Calculated properties

Au in R-3m by vdW-DF3-opt2 (remark: doubtful) -> energy relative to fcc -0.09 meV/atom